H/Si(100)-(2×1) (1 ML, one H per dimer atom), reacted H2O2 (split into O (on Si) and H2O (with no bond to the surface)), surface coverage 0.85 nm⁻² by r2SCAN on r2SCAN+rVV10 geometries (remark: other products may be lower) -> adsorbate-induced vacuum level shift relative to the adsorbate-free surface -0.06 eV
bare monoclinic HfO2(001), reacted BCl3 (split into BCl2 (on Hf and O) and Cl (on Hf)), coverage 0.95 per nm² by r2SCAN on r2SCAN+rVV10 geometries (remark: the surface is metastable, as it has a lower form; other products may be lower) -> adsorbate-induced vacuum level shift relative to the adsorbate-free surface 0.23 eV
amorphous SiO2 after drying, with 1.4 free OH/nm² and exposed, strained Si centers, reacted Hf(OMe)4 (split into C3H9HfO3 (on O and Si) and CH3O (on Si)), surface coverage 0.69 nm⁻² by r2SCAN on r2SCAN+rVV10 geometries (remark: one small patch, and a learned potential made the glass; the surface is metastable, as it has a lower form; other products may be lower) -> adsorbate-induced vacuum level shift relative to the adsorbate-free surface -0.24 eV
a-Si3N4 with 4.3 NH2/nm² and 4.3 NH/nm², intact adsorbed N2H4, surface coverage 0.86 nm⁻² by r2SCAN on r2SCAN+rVV10 geometries (remark: one small patch, and a learned potential made the glass; the surface is metastable, as it has a lower form) -> adsorbate-induced vacuum level shift relative to the adsorbate-free surface -0.24 eV
pristine α-Al2O3(0001), intact adsorbed SiMe3(OMe), surface coverage 0.73 nm⁻² by r2SCAN on r2SCAN+rVV10 geometries (remark: at best metastable, as a reacted form is lower) -> adsorbate-induced vacuum level shift relative to the adsorbate-free surface -0.73 eV